Simulation summary

Compound	System	Theory	Remark	Result
orthorhombic KCuO2(010)/hexagonal BaAl2O4(0001)	-	r2SCAN+rVV10 with HSE06 band edges	-	valence offset (film less substrate) -0.93 eV; conduction offset (film less substrate) -3.62 eV
Ge–a-Sc0.7Zr0.3ON0.43 interface	-	dielectric-dependent PBE0	a learned potential made the glass; this method failed its lab check	theoretical insulator gap 3.886 eV
hexagonal Ru(10-10)/rhombohedral CuFeO2(11-20) junction	-	r2SCAN+rVV10	-	shortest distance across 2.10 Å; interface dipole 0.48 eV
Cu in an interfacial interstitial site of the Si0.75Ge0.25/Si(001) heterostructure	1.69×10¹⁴ atoms/cm²	HSE06 hybrid DFT	the alloy is an ordered stand-in	segregation energy (from the interior of Si) -0.02 eV; segregation energy (from the interior of Si0.75Ge0.25) -0.07 eV; partition energy (inside Si0.75Ge0.25 less inside Si) 0.05 eV
BaZr0.25Sn0.75O3/Y0.5Bi0.5InO3 on La0.5Y0.5InO3(001)	-	a dielectric-dependent hybrid+SOC	this method failed a lab check: barrier for electrons	electron barrier from the first layer into the second 0.813 eV
C_Si substitutional impurity at the Pt2Si(001)∥Si(001) interface	1.69×10¹⁴ atoms/cm²	r2SCAN meta-GGA	another sort of site lies lower; a lone dopant may differ; an idealized interface; this method failed its lab check	electron barrier 0.27 eV; hole barrier 0.51 eV
P6/mmm CoSn(20-21) on Pa-3 MgTe2(100)	-	r2SCAN+rVV10 with HSE06 band edges	this method failed a lab check: a barrier's change between two metals on one substrate	electron barrier 0.89 eV; hole barrier 0.85 eV
Pd gate electrode on a-HfSiO4	-	r2SCAN meta-GGA	a learned potential made the glass	work function of the parted electrode 4.914 eV; unrelaxed work of separation 0.776 J/m²
rhombohedral Bi(01-12)/orthorhombic Ir2Si(010) junction	-	r2SCAN+rVV10	-	work of separation 1.99 J/m²; shortest distance across 2.71 Å; contact potential -1.44 eV
K0.5Ag0.5Ta0.5Nb0.5O3/BiScO3 on K0.5Ag0.5Ta0.5Nb0.5O3(001)	-	a dielectric-dependent hybrid+SOC	this method failed a lab check: barrier for electrons	electron barrier from the first layer into the second 0.830 eV
tetragonal ZnGeP2(100)/tetragonal Ga2AsP(001) [zincblende (100)], fit 4	-	r2SCAN+rVV10	not checked against measurements	valence offset (film less substrate) -0.11 eV; conduction offset (film less substrate) -0.11 eV
hexagonal BeO(11-20)/orthorhombic Gd3NbO7(111)	-	r2SCAN+rVV10 with HSE06 band edges	4f levels left out	valence offset (film less substrate) -1.41 eV; conduction offset (film less substrate) 3.92 eV